First-principles data

crystal  symmetry  method  remark  SrNi₂Si₂N–SrZn₂Si₂N mixing energy (I4/mmm endmembers as reference) [meV/atom]
SrZnNiSi₂N  F222  DFT-LDA  doubtful: it includes the strain energy of another functional's geometry  16.6